compound & symmetry & theory & remark & electron effective mass [m_e] \\
\hline
Mg2BeTe3 & Cc & WC & - & 0.16 \\
Ag2CdSiSe2Te2 & C2 & PBEsol & - & 0.06 \\
Sr2Al3GaS4Se4 & Pm & PBEsol & doubtful & 0.62 \\
CaSc2O4 & Fd-3m & PBEsol & - & 0.84 \\
Rb2AgAlI6 & Fm-3m & r2SCAN & - & 0.16 \\
Mg5OSe4 & Immm & r2SCAN & - & 0.22 \\
CdHgC4N4SeS3 & P1 & PBEsol & - & 1.58 \\
RbNaH2I4 & I222 & HISS & - & 0.33 \\
InBiS3 & Pnma & SOGGA & - & 0.33 \\
BaTiNb2O8 & C2/m & r2SCAN & doubtful & 1.41 \\
Sr6Te2S3Se & C2 & r2SCAN & doubtful & 0.40 \\
AgPbBr3 & Pm & r2SCAN & doubtful & 0.42 \\